Calculated properties

According to DFT (r2SCAN), an In-for-Sn substitution in NbSnS2Se2 [P-3m1] (1/4 substitution) has a density of states within about 0.4 eV of the Fermi level of 0.370 states/eV per atom.